Computed values

the bond-breaking step MoO$_{2}$Br$_{2}$* → MoO$_{2}$Br* + Br* on oxygen-precovered molybdenum (110), 6.2 O nm⁻² (surface cell area 1.12 nm²) was studied in harmonic transition-state theory on RPBE//rev-vdW-DF2 (remark: the layer rearranges into a higher form than its reference, and a lower one may exist; it may split as it lands; may be too fast, as any rise to the separated fragments isn't counted), where its log10 of the forward rate constant in s⁻¹ (200 °C) equals 8.6, its log10 of the forward rate constant in s⁻¹ (300 °C) equals 9.3 and its log10 of the forward rate constant in s⁻¹ (400 °C) equals 9.7. C in place of one Si atom in the top plane of the Si-terminated MnP-type RhSi(011) surface (b < a < c setting) was studied in rev-vdW-DF2, where its height of C above the clean surface's top atoms equals -0.22 Å, its displacement of C from the lattice site equals 0.47 Å, its distance from C to the nearest Rh equals 2.00 Å, its Bader charge of C equals -0.46 e and its largest displacement of a host atom equals 0.73 Å. the gas-phase dissociative electron attachment e⁻ + triaz → (CH3)2CHNNNC(CH3)2⁻ + H (parent molecule: the neutral radical of the 1,3-diisopropyltriazenido ligand) was studied in ωB97M-V//ωB97X-D3(BJ) (remark: not checked against measurements), where its thermochemical threshold energy at 0 K equals 1.36 eV. Within ωB97M-V/C-PCM//B3LYP-D4, the aqueous cleavage of the Si-O bond of Si(OSi(OH)3)2F-OSi(OH)3 (a cluster model of SiO2) by HF2⁻ (3 added explicit waters, c(etchant) = 1 mol/L, along the associative path) (remark: this method missed its lab check) is found to have a Gibbs energy of the reactant complex relative to the separated reactants (25 °C) of -13.1 kJ/mol, a Gibbs energy of the first transition state relative to the separated reactants (Si-F forms and H transfer, 25 °C) of 44.9 kJ/mol, a Gibbs energy of the first intermediate relative to the separated reactants (adduct, 25 °C) of 23.4 kJ/mol, a Gibbs energy of the second transition state relative to the separated reactants (H transfer, 25 °C) of 30.4 kJ/mol, a Gibbs energy of the second intermediate relative to the separated reactants (adduct, 25 °C) of 24.0 kJ/mol and a Gibbs energy of the third transition state relative to the separated reactants (Si-O breaks, 25 °C) of 31.8 kJ/mol. an unsupported (110) nanosheet comprising 6 cationic layers of t-ZrO$_{2}$ (P42/nmc) (indices w.r.t. 3.6×3.6×5.2 Å cell, O swapped for 2 Cl on both sides, 1× per side per 26 Å²) was studied in LDA on r2SCAN+rVV10 geometries (remark: not checked against measurements; it may have no barrier to the lower form; only metastable), where its surface energy (mean of both faces, relative to the crystal and free HCl and H2O at 0 K) equals 1.0 J/m², its energy relative to the bulk monoclinic (P21/c) phase and free HCl and H2O at 0 K equals 325.6 meV per cation, its energy change from the bare film (per O replaced by 2 Cl, taking up HCl and giving off H2O, negative if favorable) equals -1.928 eV and its magnitude of the difference between its faces' vacuum levels equals 0.03 eV. interstitial O in amorphous Ga-Zn oxide (Ga:Zn = 5:1) (at a site where it rests at charge 0 as a peroxide ion, with O bonded to Ga at 2.06 Å, Ga at 2.07 Å, and O bonded to Ga at 1.93 Å, Ga at 2.06 Å, Fermi level at the conduction band minimum, against ½O2) was studied in HSE06 (remark: a learned potential made the glass; not checked against measurements, and a related check on crystals missed; one site in one model), where its formation energy (charge 0) equals 0.73 eV and its formation energy (charge -2) equals -2.55 eV. Within HSE06-D3(BJ)//r2SCAN+rVV10, the etch step (*NH)(*O)SiF2 + HF(g) → (*O)SiF3···*NH2 (HF adding across the Si-N back bond; once the site has reacted with 1 HF) on a-Si$_{2}$N$_{2}$O (1.7 NH$_{2}$ nm⁻², 3.4 OH nm⁻², 3.4 NH nm⁻²) (1.18 nm² cell, at the silicon atom that initially has bonds of 1.58 and 1.60 Å to fluorine, 1.62 Å to oxygen and 1.68 Å to nitrogen) (remark: one patch of a glass that a learned potential made; one site of one small amorphous model; the surface is metastable, as it has a lower form) is found to have a calculated gap of the thin slab with its surface states (before the step) of 5.14 eV, a highest occupied level of the slab (before the step, relative to vacuum) of -6.16 eV, a lowest unoccupied level of the slab (before the step, relative to vacuum) of -1.03 eV and a calculated gap of the thin slab with its surface states (at the transition state) of 5.28 eV. An In atom (neighbours O at 2.05, 2.12, 2.14 and 2.22 Å; nearest metal Zn at 3.01 Å; 1.94 Å from the defect) with the most spin in its sphere at an O vacancy (charge +1; the missing O was bonded to 3 In; nearest metals In at 1.9 Å, In at 2.0 Å, In at 2.2 Å, Zn at 3.1 Å and In at 3.2 Å) in amorphous InGaZnO$_{4}$ was studied in r²SCAN (remark: a learned potential made the glass; it may ionize in a larger cell; this form is never the stable one in HSE06), where its net s spin on the atom (in its PAW sphere) equals 0.091 electrons, its net p spin on the atom (in its PAW sphere) equals 0.059 electrons and its net d spin on the atom (in its PAW sphere) equals 0.009 electrons. Within ωB97M-V/SMD//B3LYP-D4, HF-induced splitting of Ga(OH)$_{2}$(H$_{2}$O)-PH$_{2}$ (GaP model cluster) at its Ga–P bond under aqueous conditions (pathway with the entering group first bound to the metal, at 1 M etchant with 3 more explicit waters) (remark: this method missed its lab check; includes the metal's uptake of water; the metal may hold too few waters) is found to have a Gibbs energy of the reactant complex relative to the separated reactants (25 °C) of -11.1 kJ/mol, a Gibbs energy of the first transition state relative to the separated reactants (Ga-F forms, Ga-O breaks and 3 H transfers, 25 °C) of 21.9 kJ/mol, a Gibbs energy of the first intermediate relative to the separated reactants (with the bond whole and a new group other than water on the metal, 25 °C) of -31.8 kJ/mol, a Gibbs energy of the second transition state relative to the separated reactants (H transfer, 25 °C) of 43.9 kJ/mol, a Gibbs energy of the second intermediate relative to the separated reactants (with the bond whole and a new group other than water on the metal, 25 °C) of -14.0 kJ/mol and a Gibbs energy of the product complex relative to the separated reactants (25 °C) of -30.6 kJ/mol. an O vacancy near the interface of amorphous Al2O3 on amorphous SiO2 (2.6 Å into the amorphous Al2O3 from interface 1, at a site bonded to 3 Al) was studied in HSE06 (remark: one site in one model; one charge is only metastable; the glass itself may hold the carrier; this method missed its lab check; includes rebonding), where its vertical level above valence band of amorphous Al2O3 (charge -1 to 0) equals 3.61 eV, its relaxation energy after the vertical transition (charge -1 to 0) equals 2.37 eV and its mass-weighted displacement ΔQ between the charge states (0/-1) equals 8.4 amu^½ Å. rs-GaN with 4.17 cation% Yb (zero external stress, random alloy modelled by one Ga$_{46}$Yb$_{2}$N$_{48}$ SQS) was studied in r2SCAN+rVV10, where its mean Bader charge of Ga equals 1.75 e, its mean Bader charge of Yb equals 1.99 e and its mean Bader charge of N equals -1.76 e. The etch step (*N)2(*NH)SiF + NH3(g) → (*N)2SiF(NH2)···*NH2 (NH3 adding across the Si-N back bond (to *NH)) on β-Si$_{3}$N$_{4}$(0001) with NH$_{2}$ and NH coverages of 6.0 and 6.0 nm⁻² (1.50 nm² surface cell) was studied in HSE06-D3(BJ)//r2SCAN+rVV10 (remark: r2SCAN+rVV10 missed its lab check on barriers; a higher saddle may lie on the way), where its activation barrier (from the adsorbed state) equals 2.30 eV, its transition-state energy (relative to the separated reactants) equals 1.97 eV and its reverse barrier equals 0.61 eV. Within harmonic transition-state theory on rev-vdW-DF2, the reaction cyclo[C(CH3)(SiH)CHCHCHCH]* → (MeCp)* + SiH* on Sc/Si-terminated ScSi(010) (axes c < a < b) (remark: this method missed its lab check on barriers; the program warned about an electronic state) is found to have a log10 of the forward rate constant in s⁻¹ (200 °C) of 9.8, a log10 of the forward rate constant in s⁻¹ (300 °C) of 10.2, a log10 of the forward rate constant in s⁻¹ (400 °C) of 10.5 and a log10 of the backward rate constant in s⁻¹ (300 °C, per site at unit coverages) of -3.7. An O atom (bonded to 3 In and 1 Zn; 3.61 Å from the defect) at interstitial H (charge -1; as a hydroxyl; nearest metals Zn at 2.2 Å, In at 2.6 Å, Zn at 2.9 Å, In at 3.1 Å and In at 3.1 Å) in a-InZnO (In:Zn = 2:1) was studied in HSE06 on r2SCAN geometries (remark: such values missed their lab check; a learned potential made the glass; the structure isn't a minimum in HSE06; it may ionize in a larger cell; metals trap two of the electrons, and in HSE06 such forms are almost never as stable as charge +1; includes a lasting rearrangement of the glass), where its quadrupole coupling C_Q of ¹⁷O equals 1.50 MHz. Within harmonic transition-state theory on RPBE//rev-vdW-DF2, the dissociation of Al(CH$_{3}$CH(CH$_{2}$)CH$_{3}$)Cl* into AlCl* and CH$_{3}$CH(CH$_{2}$)CH$_{3}$* on Al/Sc-terminated Al$_{3}$Sc(111) is found to have a log10 of the forward rate constant in s⁻¹ (200 °C) of 0.4, a log10 of the forward rate constant in s⁻¹ (300 °C) of 2.6, a log10 of the forward rate constant in s⁻¹ (400 °C) of 4.1 and a log10 of the backward rate constant in s⁻¹ (300 °C, per site at unit coverages) of 5.9. Zr on Si's site next to interstitial O in α-quartz SiO2 in P3221 (charge +2, spin 1, about C1 symmetry, nucleus: O with 1 O at 1.22 Å, part of the defect and with the most spin) was studied in r2SCAN on HSE06 geometries (remark: in a test radical the isotropic part was over 25% off the all-electron value), where its isotropic ¹⁷O hyperfine coupling a equals -60.2 MHz and its axial ¹⁷O hyperfine coupling b (A∥ = a + 2b) equals 54.2 MHz. Within r2SCAN+rVV10, RuCp2/Al(111) (clean surface) (undissociated, 0.91 molecules/nm²) is found to have a work function change on adsorption of -0.41 eV. the third transition structure along the Si–N scission pathway for the aqueous reaction of NH$_{2}$O⁻ with silicon nitride modeled as a Si(NHSiH$_{3}$)$_{2}$F-NHSiH$_{3}$ cluster (3 further explicit waters, etchant at 1 mol/L, associative path; at this point: Si-N breaks) was studied in ωB97M-V/SMD//B3LYP-D4, where its Si-N Wiberg bond order (bond to the leaving group) equals 0.14, its intrinsic atomic orbital charge on the central Si equals 1.85 e and its intrinsic atomic orbital charge on the leaving N equals -1.02 e. Within ωB97M-V//ωB97X-D3(BJ), the gas-phase dissociative ionization e⁻ + Ru(CO)2(PF3) → Ru(CO)(PF3) + CO⁺ + 2 e⁻ (remark: not checked against measurements; a ground state's spin is unsure) is found to have a thermochemical threshold energy at 0 K of 15.77 eV. An N atom (in C8H21N2Si; bonded to 2 C and Si, and to Si of the surface; one of 2 alike) of reacted SiH2(NEt2)2 (split into C8H21N2Si (on Co and Si) and H (on Co)) on bare CoSi2(111), ending in a Si-Co-Si trilayer (coverage 0.91 per nm²) was studied in RPBE ΔSCF on r2SCAN+rVV10 geometries (remark: not checked against measurements; other products may be lower), where its core-level N 1s binding-energy shift (relative to N bonded to 2 C and Si in gaseous SiH2(NEt2)2, after adding the adsorbate-free surface's work function) equals 0.93 eV. solid-state Zr(BH$_{4}$)$_{4}$ (molecular crystal, SG P-43m, 1 f.u./primitive cell) was studied in rev-vdW-DF2 (remark: this method missed its lab check on differences between like compounds; probably too high, as the crystal has no thermal expansion or disorder; the crystal has an imaginary mode), where its sublimation entropy at 298 K and 1 bar equals 154 J/(mol K). Within LAK on r2SCAN geometries, an O atom (bonded to 1 Ga and 3 Zn; 3.02 Å from the defect) at an O vacancy holding one H (charge -1; as H on metal; the missing O was bonded to 1 In and 2 Zn; nearest metals Zn at 1.8 Å, In at 2.1 Å, Zn at 2.8 Å, Zn at 2.8 Å and Zn at 3.0 Å) in non-crystalline In–Ga–Zn oxide with [In]:[Ga]:[Zn] = 1:3:6 (remark: such values missed their lab check; a learned potential made the glass; it may ionize in a larger cell; metals trap two of the electrons, and in HSE06 such forms are almost never as stable as charge +1) is found to have a quadrupole coupling C_Q of ¹⁷O of 0.78 MHz. Within PBE0-D3(BJ)//ωB97X-D3(BJ), electron-impact ion-pair formation from gas-phase Si(GeH$_{3}$)F$_{3}$ giving Si(GeH$_{3}$)F$_{2}$⁺ and F⁻ (remark: not checked against measurements) is found to have a thermochemical threshold energy at 0 K of 10.85 eV. the gas-phase dissociation SiH(NHtBu)2 → SiH(NHtBu) + NHtBu was studied in PBE0-D3(BJ)//ωB97X-D3(BJ) (remark: not checked against measurements), where its bond dissociation energy at 0 K equals 2.53 eV.